First-principles data

tetragonal Zn5Ag3La (P4/mmm), spin-unpolarized / r2SCAN meta-GGA / volume per atom 18.4 Å3/atom
monoclinic MoMnO4 (Cc) / r2SCAN+U / largest atomic magnetic moment 4.07 μ_B / saturation magnetization 0.00 T / E(lowest non-FM order) − E(FM) -9.3 meV per magnetic atom